3C-SiC(110) surface (F-43m, No. 216), d_slab = 9.2 Å, hydrogen termination | PBEsol | electron affinity: 3.18 eV
tungsten vanadium oxide (WVO₄) (Cmmm, No. 65), (010) slab, 10.3 Å thin film | PBE | density of states N(E) averaged over approximately E_F ± 0.2 eV: 0.517 states/eV per atom | spin polarization near the Fermi level: 45.11 % | max. atomic spin moment m_s: 1.391 μ_B
LiAg intermetallic (P4/mmm, No. 123) | LDA | orientationally averaged unscreened plasma frequency: 7.986 eV | unscreened plasma energy in the basal plane: 8.003 eV | bare c-axis plasma frequency ω_p,c: 7.953 eV | direction-averaged ρλ: 8.876 10⁻¹⁶ Ω m² | ab-plane ρ × λ: 8.865 10⁻¹⁶ Ω m² | ρ_0λ along c: 8.899 10⁻¹⁶ Ω m²
ordered AlAs₀.₂Sb₀.₂P₀.₆ (Pm, No. 6) | PET-OMAD-S (machine-learned potential) | formation energy per atom: -0.42 eV per atom